Simulation summary

PBEsol gives polar Pca2₁ ZrO2 with cation-site fractions of 6.25% La and 6.25% Ta ((001) epitaxial film, -2% biaxial strain, alloy modeled by one Zr28La2Ta2O64 SQS) (remark: not checked against measurements) a theoretical band gap E_g (counting any defect levels) of 3.57 eV.
HSE06 on r²SCAN+rVV10 geometries predicts that layered hexagonal (held flat) Al0.75Sc0.25N with Y on 16.7% of the cation sites (stress-free, one quasi-random Al28Sc12Y8N48 cell) (remark: this method missed its lab check) has a theoretical band gap E_g (counting any defect levels) of 2.51 eV.
DD-PBE0 on r²SCAN+rVV10 geometries gives perovskite-structured CaTiO3 ((001)-oriented film, in-plane lattice constants fixed to those of SrVO3, space group P21/m) (remark: not checked against measurements) a theoretical band gap E_g of 3.86 eV.
LDA gives Ce-doped t-HfO2 (P42/nmc, 25% Ce on cation sites) (unstressed, disorder represented by a single Hf24Ce8O64 quasirandom cell) (remark: not checked against measurements; the tetragonal cell is distorted, and is tetragonal only on average) a theoretical band gap E_g (counting any defect levels) of 2.19 eV.
PBEsol gives polar orthorhombic ZrO2 (space group 29) with cation-site Mg at 3.12% and compensating O vacancies on 1.56% of the O sublattice ((111) epitaxial film, -1% biaxial strain, alloy modeled by one Zr31MgO63 SQS) (remark: not checked against measurements) a theoretical band gap E_g (counting any defect levels) of 3.60 eV.
HSE06 on r²SCAN+rVV10 geometries gives α-PbO2-type TiO2 with 2 Al for Ti and 2 Sb for Ti in 8 formula units (lowest arrangement found, stress-free, space group C2/c) (remark: not checked against measurements; the α-PbO2-type cell's phonons weren't tested) a theoretical band gap E_g of 4.18 eV.
HSE06 on r²SCAN+rVV10 geometries gives polar orthorhombic HfO2 (space group 29) with cation-site Ba at 3.12% and compensating O vacancies on 1.56% of the O sublattice ((001) epitaxial film, -1% biaxial strain, alloy modeled by one Hf31BaO63 SQS) (remark: not checked against measurements) a theoretical band gap E_g (counting any defect levels) of 5.63 eV.
r²SCAN+rVV10 gives gadolinium-doped Hf0.5Zr0.5O2, antipolar orthorhombic phase (Pbca), 6.25% of cation sites doped, 1.56% of oxygen sites vacant as compensation (Hf15Zr15Gd2O63 SQS supercell, one configuration, matched to the polar phase's (111) plane at -3% biaxial strain, own lowest-energy orientation) (remark: not checked against measurements; 4f levels left out) a theoretical band gap E_g (counting any defect levels) of 3.74 eV.
HSE06 on r²SCAN+rVV10 geometries gives tetragonal (P42/nmc) Hf0.5Zr0.5O2:Sr with Sr at a cation-site fraction of 3.12% and compensating V_O at an O-site fraction of 1.56% (Zr16Hf15SrO63 SQS supercell, one configuration, matched to the polar phase's (111) plane at +3% biaxial strain, own lowest-energy orientation) (remark: not checked against measurements; the tetragonal cell is distorted, and is tetragonal only on average) a theoretical band gap E_g (counting any defect levels) of 5.55 eV.
HSE06 on r²SCAN+rVV10 geometries predicts that antipolar o-HfO2 (Pbca) with Si substituted at 6.25% of the cation sites (Hf30Si2O64 SQS supercell, one configuration, matched to the polar phase's (001) plane at -1% biaxial strain, own lowest-energy orientation) (remark: not checked against measurements) has a theoretical band gap E_g (counting any defect levels) of 5.54 eV.
PBEsol gives Ti-doped m-ZrO2 (P21/c), 3.12 cat% Ti (unstressed, disorder represented by a single Zr31TiO64 quasirandom cell) (remark: not checked against measurements) a theoretical band gap E_g (counting any defect levels) of 3.02 eV.
HSE06 on r²SCAN+rVV10 geometries predicts that a (100)-oriented TiO2/SiO2 superlattice in the rutile structure (1 and 1 cation planes in turn, stress-free, space group Cmmm) (remark: not checked against measurements) has a theoretical band gap E_g of 2.70 eV.
HSE06 on r²SCAN+rVV10 geometries predicts that polar orthorhombic ZrO2 (space group 29) with cation-site Ba at 3.12% and compensating O vacancies on 1.56% of the O sublattice ((111) film, -1% biaxial strain, one Zr31BaO63 SQS, lowest-barrier unconstrained switching path found, 32 f.u.) has a theoretical band gap E_g (at the transition state) of 5.27 eV.
DD-PBE0 on r²SCAN+rVV10 geometries gives SrHfO3 perovskite with 2 Ga on Hf sites and 1 oxygen vacancy per 8 f.u. (lowest arrangement found, stress-free, space group Amm2) (remark: not checked against measurements) a theoretical band gap E_g of 5.19 eV.
HSE06 on r²SCAN+rVV10 geometries predicts that Pca2₁ HfO2 with Zr on 25% of cation sites, the dopants filling neighbouring cation planes one after another along b (homogeneous switching via polar/spacer layer exchange, stress-free Hf24Zr8O64 cell) (remark: another path to the same state is lower) has a theoretical band gap E_g (at the transition state) of 6.50 eV.
r²SCAN+rVV10 predicts that wurtzite ZnO, 180° domain wall, (11-20) wall plane (armchair IDB, -3% biaxial strain in the c-plane) (remark: not checked against measurements; small changes of the gap are unreliable) has a theoretical band gap E_g (of a single domain, on the supercell's k-mesh) of 1.17 eV, a theoretical band gap E_g (with the walls, on the supercell's k-mesh) of 1.17 eV, a valence band maximum relative to that of a single domain of 0.05 eV and an E_c − E_c(single domain) of 0.05 eV.
r2SCAN gives ZrO2 (polar orthorhombic, Pca2_1) co-doped with Gd on 6.25% and Ga on 6.25% of cation sites, with charge-compensating vacancies on 3.12% of the O sublattice (unstressed, disorder represented by a single Zr28Gd2Ga2O62 quasirandom cell) (remark: not checked against measurements; 4f levels left out) a theoretical band gap E_g (counting any defect levels) of 4.06 eV.
HSE06 on r²SCAN+rVV10 geometries predicts that a 5-layer stack of WSe2 in AbA BcB CaC BcB CbC stacking (atomic planes listed from the bottom, A/B/C for anions and a/b/c for cations) (remark: not checked against measurements) has a theoretical band gap E_g of 1.64 eV.
HSE06 on r²SCAN+rVV10 geometries gives wurtzite GaN with Sc on 33.3% of the cation sites, with the dopants confined to every second basal plane (stress-free, Ga32Sc16N48 cell, lowest unconstrained path found for polarization reversal in 48 formula units) a theoretical band gap E_g (at the transition state) of 2.99 eV.
HSE06 predicts that w-Al0.67Sc0.33N:(Mg,O) with Mg substituting 4.17% of cations and O substituting 4.17% of anions (unstressed, disorder represented by a single Al30Sc16Mg2N46O2 quasirandom cell) (remark: this method missed its lab check) has a theoretical band gap E_g (counting any defect levels) of 4.48 eV.
HSE06 on r²SCAN+rVV10 geometries predicts that polar o-Hf0.5Zr0.5O2 with 6.25% of the cations replaced by Ge ((001) film, 0% biaxial strain, Hf15Zr15Ge2O64 SQS cell, homogeneous polarization switching via the tetragonal phase) (remark: the tetragonal structure is distorted) has a theoretical band gap E_g (at the transition state) of 5.75 eV.
HSE06 on r²SCAN+rVV10 geometries gives wurtzite-structure GaN with 8.33% of its cation sites occupied by Nd (cell relaxed to zero stress, single Ga44Nd4N48 SQS, lowest-energy polarization inversion path found with no imposed uniformity, 48 f.u.) (remark: 4f levels left out) a theoretical band gap E_g (at the transition state) of 2.87 eV.
r²SCAN+rVV10 predicts that the tetragonal polymorph of HfO2 (P42/nmc) with 6.25% of its cation sites taken by Al and 6.25% by P (unstressed, disorder represented by a single Hf28Al2P2O64 quasirandom cell) (remark: not checked against measurements; the tetragonal cell is distorted, and is tetragonal only on average) has a theoretical band gap E_g (counting any defect levels) of 4.93 eV.
HSE06 on r²SCAN+rVV10 geometries predicts that wurtzite-structure AlN containing 12.5 at.% zinc and 12.5 at.% silicon relative to total cations (cell relaxed to zero stress, single Al36Zn6Si6N48 SQS, lowest-energy polarization inversion path found with no imposed uniformity, 48 f.u.) has a theoretical band gap E_g (at the transition state) of 3.81 eV.